First-principles data

Vacancy-mediated migration of platinum in hafnium(IV) carbide (Fm$\bar{3}$m, no. 225) (at a Hf lattice site with a paired Hf vacancy, rich limits bounded by the pure elements or by spontaneously forming vacancies, no competing compounds included) was studied in PBEsol on r²SCAN geometries (remark: the same calculation in r2SCAN missed its lab check; an upper bound; diffusion in real samples may be far faster), where its activation energy of diffusion with equilibrium vacancies (Hf-rich) equals 11.72 eV and its activation energy of diffusion with equilibrium vacancies (C-rich) equals 10.50 eV. Vacancy-mediated migration of yttrium in molybdenum hemicarbide (Pbcn, no. 60) (substituting for Mo, with an Mo vacancy partner, cell setting a < c < b, rich conditions bounded by the elemental phases or by spontaneous vacancy formation, other compounds neglected) was studied in optB86b-vdW on r²SCAN geometries (remark: the same calculation in r2SCAN missed its lab check; diffusion in real samples may be far faster), where its activation energy of diffusion with equilibrium vacancies (Mo-rich) equals 5.14 eV and its activation energy of diffusion with equilibrium vacancies (C-rich) equals 4.86 eV.